DFT results

Calculations on molybdenum (Mo) [Im-3m, cubic] (in shear on (001) along [100], other stresses relaxed) with r2SCAN yield a d(Mo–Mo) (most elongated Mo–Mo bond, shear strain γ = 0%) of 2.729 Å, a d(Mo–Mo) (most elongated Mo–Mo bond, shear strain γ = 1.4%) of 2.742 Å, a d(Mo–Mo) (most elongated Mo–Mo bond, shear strain γ = 3.5%) of 2.762 Å, a d(Mo–Mo) (most elongated Mo–Mo bond, shear strain γ = 7%) of 2.796 Å, a d(Mo–Mo) (most elongated Mo–Mo bond, shear strain γ = 10.5%) of 2.832 Å and a d(Mo–Mo) (most elongated Mo–Mo bond, shear strain γ = 14%) of 2.870 Å.